{"formula": "silanol-terminated SiO2(101) in the α-cristobalite structure, αOH = 4.9 OH/nm² (single silanols only)", "case": "reaction O-SiMe3* + WF6 → O-WF5* + SiMe3F (inhibitor's displacement; following O-H* + SiMe3(NMe2) → O-SiMe3* + HNMe2; the grafted Si is bonded to one O of the surface), A = 1.63 nm² per surface cell", "xc": "transition-state theory on r²SCAN+rVV10", "remark": "not checked against measurements; a higher saddle may lie on the way", "log10 of the reaction rate per free site in s⁻¹ from the gas at 1 Torr and 100 °C": -18.1, "log10 of the reaction rate per free site in s⁻¹ from the gas at 1 Torr and 200 °C": -14.5, "log10 of the reaction rate per free site in s⁻¹ from the gas at 1 Torr and 300 °C": -12.1, "log10 of the reaction rate per free site in s⁻¹ from the gas at 1 Torr and 400 °C": -10.4, "log10[k(100 °C)/s⁻¹], starting from the adsorbed state": -12.3, "log10[k(200 °C)/s⁻¹], starting from the adsorbed state": -7.7}
{"formula": "Si(100)-(2×1), with one F on each dimer atom", "case": "etch step (*Si)GeF3 + HF(g) → *SiH + GeF4(g) (HF breaking the last Ge-Si back bond; once the site has reacted with 2 F2; Ge in place of the reacting Si atom), 1.18 nm² cell", "xc": "transition-state theory on ωB97M-V//r²SCAN+rVV10", "remark": "r2SCAN+rVV10 missed its lab check on barriers", "log10 of the reaction rate per free site (s⁻¹) from the gas at 1 Torr and 25 °C": -29.7, "log10 of the reaction rate per free site (s⁻¹) from the gas at 1 Torr and 250 °C": -15.8, "log10 of the reaction rate per free site (s⁻¹) from the gas at 1 Torr and 600 °C": -8.3, "log10 of the kinetic constant in s⁻¹ for the adsorbed molecule passing over the barrier at 25 °C": -25.3, "log10 of the kinetic constant in s⁻¹ for the adsorbed molecule passing over the barrier at 250 °C": -9.0, "log10 of the kinetic constant in s⁻¹ for the adsorbed molecule passing over the barrier at 600 °C": -0.4}